crystal	space group	system	theory	result	expt.
hexagonal Hf2Al	P63/mmc	-	r²SCAN	D_calc 10.78 g/cm³; mean nearest-neighbor separation 2.836 Å; unit-cell edge length a 4.818 Å; unit-cell parameter c 5.887 Å; mean first-shell distance at the Hf site 3.071 Å	Hf2Al (I4/mcm): density = 10.283 g/cm³ (X-ray)
orthorhombic PbSn3Se3S	Amm2	-	r²SCAN	D_calc 6.271 g/cm³; mean nearest-neighbor separation 2.860 Å; unit-cell edge length a 4.227 Å; b-axis lattice constant 12.03 Å; unit-cell parameter c 8.669 Å; average distance between Se and its 6 nearest neighbours 3.043 Å	-
orthorhombic Fe6Sn3SiGe2	Immm	-	GGA-PBEsol	D_calc 9.201 g/cm³; mean nearest-neighbor separation 2.550 Å; unit-cell edge length a 4.179 Å; b-axis lattice constant 5.927 Å; unit-cell parameter c 12.60 Å; average distance between Ge and its 8 nearest neighbours 2.578 Å	-
tetragonal Sr2TeH2	I4/mmm	-	r²SCAN	D_calc 4.460 g/cm³; mean nearest-neighbor separation 2.693 Å; unit-cell edge length a 4.172 Å; unit-cell parameter c 13.04 Å; average nearest-neighbor distance at the 4-coordinate Sr site 2.489 Å	-
monoclinic GaBiSe	P21/m	-	r2SCAN+D3(BJ)	D_calc 6.662 g/cm³; mean nearest-neighbor separation 2.567 Å; unit-cell edge length a 6.247 Å; b-axis lattice constant 3.976 Å; unit-cell parameter c 7.529 Å; β (conventional cell) 107.6 °	-
monoclinic Au2Al2SeS3	Cm	-	HSE	D_calc 5.277 g/cm³; mean nearest-neighbor separation 2.315 Å; unit-cell edge length a 7.678 Å; b-axis lattice constant 7.692 Å; unit-cell parameter c 7.661 Å; β (conventional cell) 119.9 °	-
K3Ag3P2	R-3m	-	r²SCAN	D_calc 3.953 g/cm³; mean nearest-neighbor separation 2.810 Å; unit-cell edge length a 5.932 Å; unit-cell parameter c 20.80 Å; average distance between P and its 3 nearest neighbours 2.456 Å	-
rock-salt TiC	Fm-3m	-1.5% uniaxial strain along [001]	r²SCAN	D_calc 4.950 g/cm³; mean nearest-neighbor separation 2.131 Å; minimum first-shell coordination distance d_min of C 2.131 Å; longest center-to-vertex distance in the C coordination polyhedron 2.171 Å; average lateral strain 0.314 %	unstrained TiC (cubic, Fm-3m): density = 4.93 g/cm³ (293 K)
Ca2GaAl	R3m	-	rVV10	D_calc 2.472 g/cm³; mean nearest-neighbor separation 2.839 Å; unit-cell edge length a 4.356 Å; unit-cell parameter c 21.69 Å; average nearest-neighbor distance at the 6-coordinate Ca site 3.251 Å	-
trigonal B2Al4AsSb5	P3m1	-	r²SCAN	D_calc 4.575 g/cm³; mean nearest-neighbor separation 2.437 Å; unit-cell edge length a 4.091 Å; unit-cell parameter c 20.37 Å; average nearest-neighbor distance at the 4-coordinate B site 2.420 Å	-
monoclinic Rb2H2Se	C2/c	-	r²SCAN	D_calc 3.210 g/cm³; mean nearest-neighbor separation 2.311 Å; unit-cell edge length a 10.00 Å; b-axis lattice constant 5.697 Å; unit-cell parameter c 9.787 Å; β (conventional cell) 110.8 °	-
V3W5	Im-3m	-	r²SCAN	D_calc 15.01 g/cm³; mean nearest-neighbor separation 2.680 Å; unit-cell edge length a 6.190 Å; average nearest-neighbor distance at the 8-coordinate V site 2.680 Å	-